With PET-OMat-S (machine-learned potential), we obtain for orthorhombic ReV in Imma a ΔE_f of -0.32 eV per atom. Calculations on tetragonal TlCuO2 in P-4m2 with r²SCAN yield an atomic volume of 14.3 Å^3/atom.